Computed values

Calculations on a Bi$_{\mathrm{Se}}$ center (site 5 of 8) in ordered Ga$_{0.75}$Al$_{0.25}$Se (P3m1, No. 156) (1/24 substitution) with r2SCAN+D3(BJ) yield a unit-cell edge length a of 3.776 Å, a c-axis lattice parameter of 32.17 Å, an average of the 3 shortest interatomic distances from the doping site of 2.656 Å and a relative variation of the volume per atom of 0.908 %. Calculations on V substituting for Ta in 1T-TaS2 (P-3m1) (1 in 9) with HSE06+D3(BJ) yield a substitution energy of -0.32 eV. Calculations on Ta$_3$Au$_2$ (I4/mmm, No. 139) with PET-MAD-S 1.6 (machine-learned potential) yield an elastic stiffness coefficient c$_{44}$ of 86.57 GPa, a Poisson's ratio (Voigt–Reuss–Hill average) of 0.344, a longitudinal sound velocity v$_l$ (polycrystalline) of 3.865 km/s, a transverse acoustic velocity v$_T$ in polycrystalline form of 1.884 km/s and an elastic-constant Debye temperature T$_D$ of 242.5 K. Calculations on a neutral Ni interstitial in Y4Ni3Bi8 (P-4m2) (30-atom cell, from the pure elements) with DFT (r2SCAN) yield a defect formation enthalpy ΔH$_f$ of 0.06 eV. With HSE12, we obtain for a neutral Bi vacancy in Bi2Pd (Pa-3) (24-atom cell) a mean density of states in a window of roughly ±0.4 eV centred on E$_F$ of 0.401 states/eV per atom. Calculations on TaRh$_2$Ni (I4/mmm, No. 139) with DFT (LDA) (remark: doubtful: it includes the strain energy of another functional's geometry) yield a formation energy from the elements of -0.43 eV atom⁻¹. Calculations on a Sn$_{\mathrm{Cu}}$ center (site 2 of 2) in Cu$_3$SbS$_4$ (Pmn2$_1$, No. 31) (1/12 substitution) with DFT (r2SCAN) yield a unit-cell edge length a of 7.594 Å, a unit-cell edge length b of 6.641 Å, a c-axis lattice parameter of 6.375 Å, an average of the 4 shortest interatomic distances from the doping site of 2.435 Å and a relative variation of the volume per atom of 3.789 %. Calculations on a V$_{\mathrm{Pt}}^{0}$ center (4-fold site) in LaPt$_6$Ge$_3$Si (P$\bar{6}$m2, No. 187) (33-atom host supercell) with DFT (PBEsol) yield a mean density of states in a window of roughly ±0.4 eV centred on E$_F$ of 0.397 states/eV per atom. Calculations on Sr$_2$O$_5$I (C2, No. 5) with SevenNet-0 (machine-learned potential) (remark: without LO-TO splitting) yield a highest Γ-point phonon frequency of 625 cm⁻¹. With DFT (PBEsol), we obtain for Ca$_3$Pd$_2$Au (P4/mmm, No. 123) a volume of 21.5 Å3/atom. Calculations on ScPd$_6$Sn$_2$ (P$\bar{6}$2m, No. 189) with r2SCAN+SOC (remark: doubtful: it includes the strain energy of another functional's geometry) yield a formation energy from the elements of -0.61 eV atom⁻¹. Calculations on ordered Ta$_{1.75}$Nb$_{1.25}$Cr (P$\bar{4}$3m, No. 215) with DFT (r2SCAN) yield a formation energy from the elements of 0.15 eV atom⁻¹. With DFT (PBEsol), we obtain for a Fe$_{\mathrm{Pt}}$ center in PtAu$_2$ (I4/mmm, No. 139) (1/9 substitution) a spin polarization around the Fermi energy of -20.92 % and a maximum atom-resolved spin moment of 3.321 μB. With vdW-DF3-opt1, we obtain for TiAl$_3$ (I4/mmm, No. 139) a mean density of states in a window of roughly ±0.4 eV centred on E$_F$ of 0.388 states/eV per atom. With hybrid DFT (HSE06), we obtain for a V$_{\mathrm{Pd}}^{0}$ center in Sr$_2$Pd$_3$Ge (R$\bar{3}$m, No. 166) (24-atom host supercell) a mean density of states in a window of roughly ±0.4 eV centred on E$_F$ of 0.295 states/eV per atom. Calculations on a neutral Au vacancy in MgScAu2 (P63/mmc) (32-atom cell) with DFT (r2SCAN) yield an average outward displacement of the defect's nearest neighbors of -0.152 Å and a greatest distance moved by any host atom of 1.360 Å. Calculations on a Cs$_2$RbScF$_6$(110) slab (Fm$\bar{3}$m, No. 225) (d$_{slab}$ = 9.9 Å) with DFT (r2SCAN) yield a valence band maximum below the vacuum level of 7.55 eV. With DFT (PBEsol), we obtain for an AlNbO$_4$(100) slab (I4$_1$md, No. 109) (d$_{slab}$ = 9.7 Å) an electron affinity (EA) of 5.50 eV. With DFT (PBEsol), we obtain for a V$_{\mathrm{As}}^{0}$ center (site 3 of 4) in In$_2$GaAs$_2$Sb (Pmm2, No. 25) (24-atom host supercell) a calculated E$_{LUMO}$ − E$_{HOMO}$ of 0.000 eV. With rev-vdW-DF2, we obtain for the (001) surface of Au5Ag2 (C2/c) (3.7 Å film) a calculated energy band gap of 0.00 eV. With DFT (LDA), we obtain for a W$_2$MoSiC$_4$(11$\bar{2}$0) slab (P3m1, No. 156) (d$_{slab}$ = 4.7 Å) a valence band maximum below the vacuum level of 4.91 eV. With rev-vdW-DF2, we obtain for a Lu$_{\mathrm{Ru}}$ center in CsCl-type RuAl (1/16 substitution) a mean density of states in a window of roughly ±0.4 eV centred on E$_F$ of 0.752 states/eV per atom. With MACE-MPA-0 (machine-learned potential), we obtain for an As$_{\mathrm{Sb}}$ center in Hf$_4$AlC$_2$Sb (P$\bar{6}$m2, No. 187) (1/4 substitution) a substitution energy of -0.59 eV. Calculations on a S$_{\mathrm{As}}$ center (site 3 of 4) in In$_3$Ga$_3$P$_2$As$_4$ (P1, No. 1) (1/8 substitution) with hybrid DFT (HSE06) (remark: doubtful: it includes the strain energy of another functional's geometry) yield a substitution energy of 0.39 eV.